Crystal  Symmetry  System  Theory  Remark  Result  lab value
thortveitite (scandium disilicate)  #12  C_Si defect, 1 in 6  r²SCAN  -  computed widest DOS gap near the Fermi level E_F 4.588 eV; computed energy gap between occupied and unoccupied states 4.588 eV  -
Sr4RuGaO8  #65  neutral V_Sr defect (site 2 of 2), 28-atom cell  PBE0-1/3  not the ground state; doubtful: the run may have ended in a false, metastable or unconverged electronic or spin state  computed widest DOS gap near the Fermi level E_F 0.937 eV; computed energy gap between occupied and unoccupied states 0.000 eV; max. atomic spin moment m_s 1.612 μB  -
Pb5S4Te  #71  neutral V_Pb defect (site 1 of 3), 30-atom cell  BEEF-vdW  -  computed widest DOS gap near the Fermi level E_F 0.888 eV; computed energy gap between occupied and unoccupied states 0.000 eV  -
KCrO2 (potassium chromite)  #194  -  HSE12  not the ground state  computed widest DOS gap near the Fermi level E_F 4.921 eV; computed energy gap between occupied and unoccupied states 4.921 eV; max. atomic spin moment m_s 2.666 μB  -
SnSi7C8  #42  In_Si defect (site 1 of 3), 1 in 14  r²SCAN  -  computed widest DOS gap near the Fermi level E_F 0.975 eV; computed energy gap between occupied and unoccupied states 0.000 eV  -
PbSnS2  #166  In_Sn defect, 1 in 7  optB88-vdW  -  computed widest DOS gap near the Fermi level E_F 0.228 eV; computed energy gap between occupied and unoccupied states 0.000 eV  undoped PbSnS2 (Pnma): optical gap = 1.05 eV
AcCd2BiO6  R3  N substituting for O (site 1 of 2), 1 in 18  HSE06  doubtful  computed widest DOS gap near the Fermi level E_F 1.785 eV  -
Cd2Zn4S3Se3  #6  -  HSE06  -  computed widest DOS gap near the Fermi level E_F 2.175 eV; computed energy gap between occupied and unoccupied states 2.175 eV  -
K2AuMnBr6  P-1  Pb substituting for K, 1 in 6  LDA  doubtful  computed widest DOS gap near the Fermi level E_F 0.402 eV  -
FrRuF6  #166  neutral V_F defect, 24-atom cell  HSE06  -  computed widest DOS gap near the Fermi level E_F 1.645 eV; computed energy gap between occupied and unoccupied states 1.645 eV; cell spin magnetic moment 8 μB; max. atomic spin moment m_s 1.897 μB  -
Sn5S6Se4  -  sheet  GGA-PBEsol  -  computed widest DOS gap near the Fermi level E_F 0.927 eV; computed energy gap between occupied and unoccupied states 0.927 eV  -
Ba4SbTe2Br  #139  -  HSE06  -  computed widest DOS gap near the Fermi level E_F 1.267 eV; computed energy gap between occupied and unoccupied states 1.267 eV  -